Computed values

Al$_{4}$HfS$_{8}$ in No. 10, element: S, face: (0 0 1) by r2SCAN+D4 => energy of a vacancy of S in a face 3.30 eV
BaHf$_{4}$Lu$_{2}$S$_{12}$ in No. 63 by r2SCAN+rVV10 => energy of a vacancy of S in a face 4.54 eV